Calculated properties

Calculations on rhombohedral MgRu₄Ti₃ (R-3m) (+2% biaxial strain in the (0001) plane, other dimensions held) with HSE06 yield a computed energy gap of 0.0 eV.
With HSE06, we obtain for double perovskite AlNbO₆Sr₂ (+1.5% biaxial strain in the (111) plane) a computed energy gap of 4.5 eV.
With PBEsol, we obtain for Sr3WO6 (C2/m) (+1% biaxial strain in the (010) plane) a computed energy gap of 2.9 eV.
With SG4, we obtain for cubic Cu₇O₁₂Sc (Im-3) (on the lattice of YCu7O12) a computed energy gap of 0.0 eV.
Calculations on trigonal Ge₃NiPt₂Zr₃ (P3m1) with r2SCAN+SOC yield a computed energy gap of 0.8 eV.
Calculations on tetragonal Nb₅Si₃ (I4/mcm) with SOGGA yield a computed energy gap of 0.0 eV. In the lab, it shows a band gap of 0 eV (metallic, no gap).
With r2SCAN, we obtain for monoclinic BaBiO₃ (C2/m) (+3% biaxial strain in the (001) plane, other dimensions held) a computed energy gap of 0.2 eV.
With HSE06+D3(BJ), we obtain for orthorhombic AlBiGaN (Pmn2₁) (+3.6% biaxial strain in the (010) plane) a computed energy gap of 0.0 eV.
Calculations on monoclinic CsI₅Zn₂ (C2) with HSE12+SOC yield a computed energy gap of 4.2 eV.
With rVV10, we obtain for rhombohedral CS₂ (R-3m) a computed energy gap of 2.6 eV.
With HSE06, we obtain for rhombohedral Au₅Sn (R32) (-3% biaxial strain in the (0001) plane) a computed energy gap of 0.0 eV. In experiments on unstrained Au5Sn (R32), the band gap is 0 eV (a metal, no gap).
With WC, we obtain for MoSiGe (P3212) (+1.5% biaxial strain in the (11-20) plane, other dimensions held) (remark: doubtful: the gap is so narrow that the bands may be crossed or inverted) a computed energy gap of 0.0 eV.
Calculations on trigonal F₂O₆PtS₂ (P-3) with TM yield a computed energy gap of 0.0 eV.
Calculations on orthorhombic GeSe₂ (Pbcn) with PBEsol yield a computed energy gap of 0.0 eV. In the lab, GeSe2 (amorphous) shows an optical gap of 2.25 eV.
Calculations on rhombohedral Te₄Ti₃ (R-3m) with HSE12s yield a computed energy gap of 0.0 eV.
Calculations on tetragonal CuGa₄Ru₅ (P4/mmm) with PBEsol yield a computed energy gap of 0.0 eV.
With WC, we obtain for Zr2Ni4ZnAl (P-3m1) a computed energy gap of 0.0 eV.
Calculations on orthorhombic Ga₂O₂Sn₅Zr (Amm2) with HSE06 yield a computed energy gap of 0.0 eV.
With PBEsol, we obtain for rhombohedral Ag₃Cu₃In₂ (R-3m) a computed energy gap of 0.0 eV.
With LDA, we obtain for orthorhombic Cu₂GeS₄Zn (Fmm2) a computed energy gap of 0.4 eV. In experiments on Cu2GeS4Zn (wurtz-stannite, Pmn21), the band gap is 2.25 eV (direct).
Calculations on trigonal BaEuIrZn₆ (P3m1) with HSE06 yield a computed energy gap of 0.0 eV.
With HSE06, we obtain for trigonal AcLi₂NaP₂ (P-3m1) (+1.6% uniaxial strain along [0001]) a computed energy gap of 1.5 eV.
With HSE06+D3(BJ), we obtain for trigonal Cl₆Li₂Te (P-31c) a computed energy gap of 3.8 eV.
Calculations on trigonal F₆Li₂Sn (P321) (+2% biaxial strain in the (10-10) plane, other dimensions held) with HSE06 yield a computed energy gap of 8.0 eV.